{"formula": "KAgCl3", "sg": "C2/m", "xc": "HSE06", "calculated band gap [eV]": 0.00}